Simulation summary

With r2SCAN, we obtain for a Si dangling bond (backed by two Si and one O) with B in place of the Si near the interface of HfO2/SiO2 on Si(001) (0.6 Å into the Si from interface 1, the upper (001) face of Si against SiO2) (remark: one site in one model; one charge is only metastable; its depth differs with its charge; the same calculation in HSE06 missed its lab check) an ε(+1/0) − E_VBM, Si of -1.85 eV.
With HSE06 on r2SCAN geometries, we obtain for an In atom (bonded to 5 O; 3.19 Å from the defect) at interstitial H (charge -1; as H on metal; nearest metals In at 1.8 Å, In at 2.0 Å, In at 2.4 Å, In at 3.2 Å and In at 3.6 Å) in amorphous indium gallium zinc oxide with an atomic ratio of In:Ga:Zn = 4:1:1 (remark: such values missed their lab check, which had only other elements; a learned potential made the glass; the structure isn't a minimum in HSE06; usually not the lowest form at this charge; includes a lasting rearrangement of the glass) a C_Q (e²qQ/h) of ¹¹⁵In of 246 MHz.
With BEEF-vdW on rescaled rev-vdW-DF2 geometries, we obtain for I in place of one Ir atom 2.2 Å below the stepped Ir(211) surface (remark: the same calculation in rev-vdW-DF2 missed its lab check on pure metals; metastable, as a structure with a displaced host atom lies over 1 eV lower) a substitutional formation energy E_f (μ_I from gaseous HI minus 1/2 H2, μ_Ir from bulk solid Ir) of 3.92 eV and a segregation energy ΔE_seg referenced to a like site 4.6 Å beneath the surface (negative values favour this site) of -0.62 eV.
With rev-vdW-DF2, we obtain for the band of the bend of OH bonded to two Hf (the lower in wavenumber of 2 such; 2 modes per cell) at the reacting site before the step O-H* + MoO2Cl2 → O-MoO2Cl* + HCl on hydroxylated m-HfO2(-111) with 2.3 terminal and 2.3 bridging OH groups per nm² (simulation cell of 1.3 nm²) (remark: not checked against measurements) an infrared intensity I_⊥ (per cell, field perpendicular to the surface plane) of 49 km/mol.
With LAK on r2SCAN geometries, we obtain for an O atom (bonded to 4 Zn; 2.48 Å from the defect) at an O vacancy (charge +2; the missing O was bonded to 1 In and 3 Zn; nearest metals Zn at 1.9 Å, Zn at 2.1 Å, In at 2.2 Å, Zn at 2.5 Å and Zn at 3.6 Å) in amorphous indium gallium zinc oxide with an atomic ratio of In:Ga:Zn = 1:1:4 (remark: such values missed their lab check; a learned potential made the glass) a ¹⁷O quadrupolar coupling constant C_Q of 1.81 MHz.
Calculations on beta1-NiZn in P4/mmm (r2SCAN structure) with LAK + Boltzmann transport with a constant mean free path (remark: the same calculation in r2SCAN missed its lab check; so anisotropic that a polycrystal's value can lie far from the mean) yield an ordinary Hall effect (OHE) coefficient in a weak a-axis magnetic field at 295 K (negative for electrons) of -0.266 ×10⁻¹⁰ m³/C, a low-field ordinary R_H (295 K, H ∥ c) of 1.20 ×10⁻¹⁰ m³/C and a directional mean of the ordinary Hall coefficient for ω_cτ ≪ 1 at 295 K (R_H < 0 for electrons) of 0.224 ×10⁻¹⁰ m³/C.
Calculations on wurtzite GaN with Li on 4.17% of the cation sites and P on 4.17% of the cation sites (stress-free, one quasi-random Ga44Li2P2N48 cell) with r2SCAN (remark: the same calculation in r2SCAN+rVV10 missed its lab check) yield a high-frequency relative permittivity ε_∞ perpendicular to c of 5.33 and an extraordinary component of the high-frequency dielectric tensor, E ∥ c of 5.48.
With transition-state theory on optB88-vdW//r2SCAN+rVV10, we obtain for the reaction O-H* + Ru(cymene)(chd) → O-Ru(cymene)(chd·H)* (Ru(cymene)(chd) = (1,3-cyclohexadiene)(p-cymene)ruthenium) on amorphous Al2O3 film surface with an areal OH density of 7.2/nm² (at a gas pressure of 10 Pa, in a 1.11 nm² simulation cell) (remark: r2SCAN+rVV10 missed its lab check on sticking probabilities; a lower path may exist; crowded by its periodic images; includes a surface proton's move; one patch of a glass that a learned potential made; the product can fall back, so it assumes a further step that takes 1 s; the saddle may be that of another motion; the slab has a lower form) a log10 of the net rate per site in s⁻¹ at 150 °C, ignoring competing reactions of -9.2, a log10 of the net rate per site in s⁻¹ at 250 °C, ignoring competing reactions of -8.9, a log10 of the net rate per site in s⁻¹ at 350 °C, ignoring competing reactions of -10.1 and a log10 of the net rate per site in s⁻¹ at 450 °C, ignoring competing reactions of -10.9.